First-principles data

Crystal	Symmetry	System	Theory	Remark	Result
Li3VO4	Pmn21	(230) surface	DFT-r2SCAN	-	surface energy 0.56 J/m²
AlBCu$_2$S$_4$	I$\bar{4}$	-	r2SCAN+rVV10	-	lattice thermal conductivity in its best direction at 300 K by the Boltzmann equation in r2SCAN 8.37 W/(m K); rise in the lattice thermal conductivity in r2SCAN with dispersion forces at 300 K with one isotope of each element 0.79 %
VNi5	C2/m	-	DFT-r2SCAN	-	formation energy -0.13 eV per atom
AsBi$_3$Se$_2$	C2/c	-	r2SCAN+rVV10	-	formation energy -0.14 eV per atom
AlSr$_2$Zn$_2$	Immm	-	DFT-r2SCAN	-	width of the hyperbolic range of photon energy 0.00 eV; chroma C* 9; lightness L* 84; redness a* -3; yellowness b* 8; least plasma energy over polarisations 2.67 eV
Li$_4$S$_4$Ti	I$\bar{4}$2m	-	DFT-r2SCAN	-	shear modulus 15 GPa; Young's modulus 38 GPa
calcium gallate	P2$_1$	-	r2SCAN+rVV10	-	computed band gap 3.64 eV
Ca$_2$F$_8$KLa	I4/mmm	-	Boltzmann equation in r2SCAN	-	share of the lattice thermal conductivity that is tunnelling between modes at 300 K by the Boltzmann equation in r2SCAN 15.96 %; ratio of the best direction's lattice thermal conductivity to the worst's at 300 K by the Boltzmann equation in r2SCAN 1.05; lattice thermal conductivity in its worst direction at 300 K by the Boltzmann equation in r2SCAN 2.90 W/(m K); mean width of the phonons, as a share of their frequency, at 300 K by the Boltzmann equation in r2SCAN 4.53 %; mean lattice thermal conductivity in r2SCAN at 300 K 2.99 W/(m K)
Cl$_4$F$_2$Rb$_2$Ti	C2/m	-	r2SCANh	without LO-TO splitting	highest zone-center phonon frequency 622 cm⁻¹
Sr3Nb6O11	P-3m1	-	DFT-HSE06	-	computed band gap 1.40 eV
MnO$_4$V	Imma	temperature: 300	DFT-HSE06	-	share of the heat-carrying phonons' scattering that is by four-phonon collisions at 300 K by the Boltzmann equation in HSE06 21.0 %; free path beyond which half of the heat is carried at 300 K by the Boltzmann equation in HSE06 17.4 nm
As$_3$In$_5$S$_3$	Pmm2	-	Boltzmann equation in r2SCAN	-	share of the lattice thermal conductivity that is tunnelling between modes at 300 K by the Boltzmann equation in r2SCAN 1.60 %; mean width of the phonons, as a share of their frequency, at 300 K by the Boltzmann equation in r2SCAN 1.79 %; mean lattice thermal conductivity in r2SCAN at 300 K 4.96 W/(m K)
Ag$_2$CrO$_2$	P$\bar{3}$m1	-	r2SCAN+U	-	largest atomic moment 2.37 μB; magnetisation 0.50 T; size of the spin polarisation at Fermi level 81 %; lead of parallel spins over the best other order 10 meV per magnetic atom
AgNa$_2$Sb	Cmcm	temperature: 300, mass of: Ag, mass: 197.0	Boltzmann equation in r2SCAN, with Ag's mass set to 197	-	mean lattice thermal conductivity at 300 K by the Boltzmann equation in r2SCAN, with one element's mass changed 1.10 W/(m K); lattice thermal conductivity in its best direction at 300 K by the Boltzmann equation in r2SCAN, with one element's mass changed 1.38 W/(m K); lattice thermal conductivity in its worst direction at 300 K by the Boltzmann equation in r2SCAN, with one element's mass changed 0.92 W/(m K); ratio of the best direction's lattice thermal conductivity to the worst's at 300 K by the Boltzmann equation in r2SCAN, with one element's mass changed 1.50; mean lattice thermal conductivity with one isotope of each element at 300 K by the Boltzmann equation in r2SCAN, with one element's mass changed 1.10 W/(m K); mean width of the phonons, as a share of their frequency, at 300 K by the Boltzmann equation in r2SCAN, with one element's mass changed 4.24 %
CZTS	Pmn2$_1$	-	DFT-HSE06	-	computed band gap 1.22 eV
Bi$_2$FeLu$_6$	P$\bar{6}$2m	-	r2SCAN+rVV10	-	density 10.98 g/cm³; energy above competing phases -24 meV/atom; cohesive energy 4.62 eV/atom; states at Fermi level 0.58 per eV per atom